Simulation summary

1. Ru2B3 (space group P6_3/mmc), under biaxial strain of -0.5% in the (0001) plane: PET-MAD-S 1.6 (machine-learned potential) (remark: without LO-TO splitting) highest-frequency Γ mode without LO–TO splitting 724 1/cm
2. LiAgCl2 (space group R-3m), under uniaxial strain of +1% in the [0001] direction: PBE+D3 (remark: without LO-TO splitting) highest-frequency Γ mode without LO–TO splitting 317 1/cm
3. Ti8Si5Ge3 (space group Pm): MACE-MPA-0 (machine-learned potential) (remark: without LO-TO splitting) highest-frequency Γ mode without LO–TO splitting 372 1/cm
4. Zn2RuLi (space group Fm-3m): DFT (PBEsol) (remark: without LO-TO splitting) highest-frequency Γ mode without LO–TO splitting 412 1/cm